DFT results

Ca2TaMoO6(112) surface (space group P21/c) by DFT-r2SCAN => surface energy 1.51 J/m2
CuAlTe2 (space group I-42d) by the study of doping limits (r²SCAN, against HSE06's band edges) => n-type doping limit below the conduction-band bottom 1.30 eV, p-type doping limit above the valence-band top -0.31 eV
ZrZn3(221) surface (space group Pm-3m) by DFT-r2SCAN => work function 3.94 eV
Cs2HgF4 (space group I4/mmm) by DFT-HSE06 => computed band gap 3.73 eV
Ag2PbTe3 (space group Imm2) by DFT-HSE06 => computed band gap 0.00 eV
PbZr2TiO8(11-1) surface (space group P2) by DFT-r2SCAN => adsorption energy of NH3 on a metal or metalloid ion -1.49 eV
Ca2Sb2S5 (space group P21/c) by G0W0 with spin-orbit coupling => computed band gap 2.49 eV
V3CAs (space group Cmcm), (130) surface by r²SCAN+rVV10 => surface energy 1.63 J/m2
Nb4AlC2 (space group Cmcm) by DFT-PBEsol => net magnetic moment 0.00 μB/atom
Cu2SiSe3 (space group Cc) by r²SCAN+rVV10 => shear modulus 32 GPa, Young's modulus 83 GPa
Ba3Mg8Cd(PO4)8 (space group P-3) by r²SCAN0 => computed least direct gap 7.60 eV, density 3.38 g/cm³, energy above competing phases 22 meV/atom
Sc31AlO32(O2)16 (space group Cm) by DFT-HSE06 => computed band gap 5.31 eV
ordered CuGaTe1.5Se0.5 (space group C2) by r²SCAN+rVV10 => net magnetic moment 0.00 μB/atom
anti-Th3P4-type La4Bi3(100) surface by DFT-r2SCAN => adsorption energy of whole H2 in r2SCAN -0.16 eV
NiAs-type CoSb(20-21) surface, another cut by r²SCAN+rVV10 => surface energy 1.58 J/m2
CsSbSe2 (space group P21/c) by DFT-r2SCAN => density 4.64 g/cm³, energy above competing phases -18 meV/atom, cohesive energy 2.92 eV/atom; vs measured: density 4.92 g/cm³ (direct density measurement)